Simulation summary

Compound & Symmetry & Functional & Result \\
\hline
BY5 & R-3m & r2SCAN & formation energy 0.0 eV per atom \\
MgMn4Nb & F-43m & HSE06 & calculated band gap 0.0 eV \\
AgAl2Au2Sr & P-3m1 & r2SCAN & volume 21 Å³ per atom \\
AsIn6P3Sb2 & P3m1 & SG4 & formation energy -0.1 eV per atom \\